First-principles data

At the DFT (LDA) level, an isolated sheet of PtS2Cl2 (C2/m, no. 12) (3-layer-thick film) shows a CBM depth below vacuum of 6.27 eV.
According to DFT-PBEsol, the (010) facet of Ga3BNAs3 (Cm, no. 8) (film 7.3 angstroms in thickness) has a CBM depth below vacuum of 4.05 eV.
According to HISS, the (11-20) facet of K2Na2HgAs2 (R-3m, no. 166) (film 5.3 angstroms in thickness) has a CBM depth below vacuum of 1.83 eV.
At the r²SCAN+D3(BJ) level, the (100) facet of YSc4AlN6 (C2/m, no. 12) (film 14.2 angstroms in thickness) shows a CBM depth below vacuum of 2.87 eV.
According to rVV10, an isolated sheet of C3N2H4I (C2/m, no. 12) (2-layer-thick film) has a CBM depth below vacuum of 3.17 eV.
According to DFT-HSE06, the (110) facet of ordered In0.5Al0.5As0.5Sb0.5 (Pmn2_1, no. 31) (film 11.2 angstroms in thickness) has a CBM depth below vacuum of 3.69 eV.
At the SCAN level, the (110) facet of In2SbBi (I-42d, no. 122) (film 9.4 angstroms in thickness) shows a CBM depth below vacuum of 4.04 eV.
At the N12 level, the (11-20) facet of PbGeTeO6 (P312, no. 149) (film 5.1 angstroms in thickness) shows a CBM depth below vacuum of 3.67 eV.
According to HISS, the (001) facet of CsAuSe3 (C2/c, no. 15) (film 10.6 angstroms in thickness) has a CBM depth below vacuum of 3.02 eV.
At the DFT-PBEsol level, the (11-20) facet of Y3ScC2Se2 (P3m1, no. 156) (film 7.3 angstroms in thickness) shows a CBM depth below vacuum of 2.69 eV.
At the HISS level, the (001) surface of α-AgVO3 (C2/c) (10.6 Å film) shows a CBM depth below vacuum of 4.47 eV.
According to r²SCAN+D3(BJ), a sheet of In8Te3Se3S2 (remark: doubtful) has a CBM depth below vacuum of 4.17 eV.
According to DFT-r2SCAN, the (10-10) facet of Cs2LiCrBr6 (P-3m1, no. 164) (film 12.9 angstroms in thickness) has a CBM depth below vacuum of 3.64 eV.
At the rVV10 level, a sheet of CoS2O6F2 (P-3) (2 layers) shows a CBM depth below vacuum of 5.77 eV.
At the DFT (LDA) level, the (010) facet of Tl3SeF (P2_1/m, no. 11) (film 8.4 angstroms in thickness) shows a CBM depth below vacuum of 3.03 eV.
According to DFT-r2SCAN, the (11-20) facet of Zr2N2S (P-3m1, no. 164) (film 3.6 angstroms in thickness) has a CBM depth below vacuum of 3.69 eV.
According to DFT-PBEsol, the (010) facet of ordered Cs0.2Rb0.8F (C2/m, no. 12) (film 6.0 angstroms in thickness) has a CBM depth below vacuum of 1.00 eV.
At the optB88-vdW level, the (11-20) facet of Pb2CdTe3 (P-3m1, no. 164) (film 11.1 angstroms in thickness) shows a CBM depth below vacuum of 4.13 eV.
At the DFT-r2SCAN level, the (11-20) facet of ordered Cs0.8K0.2H (R-3m, no. 166) (film 4.3 angstroms in thickness) shows a CBM depth below vacuum of 0.42 eV.
According to rVV10, an isolated sheet of AlCl3 (R-3, no. 148) (1 ML) has a CBM depth below vacuum of 2.66 eV.
According to N12, the (11-20) facet of RbBrF2 (R-3m, no. 166) (film 6.8 angstroms in thickness) has a CBM depth below vacuum of 2.66 eV.
According to r²SCAN+D3(BJ), the (11-20) facet of ordered Rb0.5Na0.5HgBr3 (R-3, no. 148) (film 10.7 angstroms in thickness) has a CBM depth below vacuum of 4.10 eV.
According to GAM, the (110) facet of Fr2KAlCl6 (Fm-3m, no. 225) (film 11.2 angstroms in thickness) has a CBM depth below vacuum of 2.34 eV.
According to HSE06+D3, an isolated sheet of CeH2P2O6 (P-3m1, no. 164) (1 ML) has a CBM depth below vacuum of 4.37 eV.
According to r²SCAN+D3(BJ), an isolated sheet of ordered HfS0.2Se1.6Te0.2 (Cm, no. 8) (1 ML) has a CBM depth below vacuum of 4.88 eV.
At the rVV10 level, a sheet of CoTeBr (C2/m) (3 layers) shows a CBM depth below vacuum of 4.71 eV.
At the DFT-HSE06 level, the (100) facet of GaAl2AsSb2 (I-4m2, no. 119) (film 4.2 angstroms in thickness) shows a CBM depth below vacuum of 3.50 eV.
According to DFT-PBEsol, the (110) facet of ordered In0.5Al0.5Bi (I-42d, no. 122) (film 4.6 angstroms in thickness) has a CBM depth below vacuum of 3.69 eV.
At the rev-vdW-DF2 level, a sheet of SnO2 (P-3m1) (3 layers) shows a CBM depth below vacuum of 6.42 eV. As measured, SnO2 (P42/mnm) has an electron affinity of 4.45 eV.
At the DFT-HSE06 level, the (11-20) facet of LaAuAsH (P3m1, no. 156) (film 13.0 angstroms in thickness) shows a CBM depth below vacuum of 3.79 eV.
At the HSE06+D3(BJ) level, a sheet of TcCl3 (C2/m) (3 layers) (remark: doubtful) shows a CBM depth below vacuum of 5.62 eV.
At the DFT-PBEsol level, the (010) facet of Sr2MgSb2 (Cmc2_1, no. 36) (film 8.8 angstroms in thickness) shows a CBM depth below vacuum of 2.38 eV.